DFT results

Q: What does r2SCAN on HSE06 geometries give for a F–P defect pair (F<sub>O</sub>–P<sub>Si</sub>) in alpha-quartz SiO<sub>2</sub> (charge +1, spin 1/2, about C1 symmetry, nucleus: O with 1 P at 1.53 Å and 1 Si at 1.68 Å, 1.53 Å from the atom with the most spin) (remark: this charge is never the stable one; in a test radical the isotropic part was over 25% off the all-electron value)?
A: The isotropic ¹⁷O hyperfine coupling a is -66.8 MHz and the axial ¹⁷O hyperfine coupling b (A∥ = a + 2b) is -19.2 MHz.

Task: estimate the HSE06 hybrid DFT result for interstitial Ta in monoclinic HfO2 (P21/c) (charge -2, spin 1/2, about C1 symmetry, nucleus: O with 4 Hf at 2.15 to 2.27 Å and 1 Ta at 2.22 Å, 2.22 Å from the atom with the most spin) (remark: this charge is never the stable one).
Answer: isotropic ¹⁷O hyperfine coupling a -6.21 MHz, axial ¹⁷O hyperfine coupling b (A∥ = a + 2b) -2.19 MHz, net spin on the atom (in its Voronoi cell) 0.036 electrons, net s spin on the atom (in its PAW sphere) 0.001 electrons and net p spin on the atom (in its PAW sphere) 0.004 electrons

Task: estimate the r2SCAN on HSE06 geometries result for an Al monovacancy (V<sub>Al</sub>) in sapphire (Al<sub>2</sub>O<sub>3</sub>) (charge +2, spin 3/2, about C1 symmetry, nucleus: O with 1 O at 1.48 Å and 2 Al at 2.07 to 2.08 Å, 2.71 Å from the atom with the most spin) (remark: a lower, rearranged state exists; the state is in doubt; in a test radical the isotropic part was over 25% off the all-electron value).
Answer: isotropic ¹⁷O hyperfine coupling a -7.81 MHz and axial ¹⁷O hyperfine coupling b (A∥ = a + 2b) -3.76 MHz

Q: What does r2SCAN on HSE06 geometries give for a Cu–N defect pair (Cu<sub>Zn</sub>–N<sub>O</sub>) in ZnO (charge +2, spin 1, about Cs symmetry, nucleus: O with 4 Zn at 1.94 to 1.97 Å, 2.89 Å from the atom with the most spin, mean of 2 alike) (remark: in a test radical the isotropic part was over 25% off the all-electron value)?
A: The isotropic ¹⁷O hyperfine coupling a is -3.09 MHz and the axial ¹⁷O hyperfine coupling b (A∥ = a + 2b) is -1.55 MHz.

Q: What does DD-PBE0 on HSE06 geometries give for an Al–vacancy defect pair (Al<sub>Zn</sub>–V<sub>Zn</sub>) in monoclinic InGaZnO<sub>4</sub> (P2/m) (Ga and Zn ordered in rows, charge 0, spin 1/2, about C1 symmetry, nucleus: O with 3 In at 2.10 Å, 3.1 Å from the atom with the most spin) (remark: this charge is never the stable one)?
A: The isotropic ¹⁷O hyperfine coupling a is -7.82 MHz, the axial ¹⁷O hyperfine coupling b (A∥ = a + 2b) is -5.39 MHz, the quadrupole coupling eQVzz/h of ¹⁷O is 3.36 MHz and the net spin on the atom (in its Voronoi cell) is 0.030 electrons.